DFT results

Q: What does r²SCAN give for N-doped amorphous Ga-Zn-O (one N_O, Ga:Zn = 1:2) (4-fold O site, pre-defect Zn–O distances 1.95/1.97/2.00/2.02 Å) (remark: a learned potential made the glass; not checked against measurements, and a related check on crystals missed; one site in one model)?
A: The reaction energy for filling the oxygen vacancy with ½N2 (charge state 0 → -1, Fermi level at the CBM, negative if favorable) is 0.05 eV and the reaction energy for filling the oxygen vacancy with ½N2 (charge state +2 → -1, Fermi level at the CBM, negative if favorable) is 0.10 eV.

Q: What does RPBE//r²SCAN+rVV10 give for the reaction AsH3(g) → AsH2* + H* (dissociative adsorption) at neighbouring atoms of two dimers in one row (bare Ge and bare Ge) on clean Ge(001)-(2×1) surface (2.56 nm² surface cell) (remark: not checked against measurements)?
A: The reactant adsorption energy (negative if bound) is -0.20 eV and the overall reaction energy, from the separated reactants to the product is -0.79 eV.

Q: What does RPBE on rescaled r²SCAN geometries give for the H interstitial (H(i)) in TiSi2 in Fddd (preferred site, H chemical potential from H2(g)) (remark: not checked against measurements)?
A: The E_sol (no ZPE) is 0.66 eV and the ZPE-corrected solution energy (ZPE from r2SCAN) is 0.74 eV.

Q: What does ωB97X-D3(BJ) give for the gas-phase reaction RuO4 + Si(CH3)(OSiH3)3 → RuO3(OSi(OSiH3)3)(CH3) (second reactant: a molecular model of a methyl; surface modeled: a low-k organosilicate)?
A: The Hirshfeld partial charge on the Ru atom of the first reactant is 1.07 e, the reacting Si-C bond distance in reactant 2 is 1.84 angstrom, the Si-C Mayer BO (reacting bond, reactant 2) is 1.22 and the Si Hirshfeld charge (reaction site, second reactant) is 0.57 e.